DFT results

At the r2SCAN on HSE06 geometries level, a complex of a Mg substitutional on Al and a Zr substitutional on Al (MgAl–ZrAl) in α-aluminum(III) oxide (charge +1, spin 1/2, about C1 symmetry, nucleus: Al with 6 O at 1.81 to 2.01 Å, 1.84 Å from the atom with the most spin) (remark: the isotropic part lacks core polarization) shows an a_iso(²⁷Al) of -22.9 MHz and a ²⁷Al anisotropic hyperfine constant b (A∥ = a + 2b) of 0.63 MHz.
At the r2SCAN on HSE06 geometries level, a Tc substitutional on Al (TcAl) in aluminium nitride (AlN) (charge -2, spin 2, about Cs symmetry, nucleus: Al with 4 N at 1.81 to 1.90 Å, 3.24 Å from the atom with the most spin) (remark: the isotropic part lacks core polarization) shows an a_iso(²⁷Al) of 4.91 MHz and a ²⁷Al anisotropic hyperfine constant b (A∥ = a + 2b) of 0.53 MHz.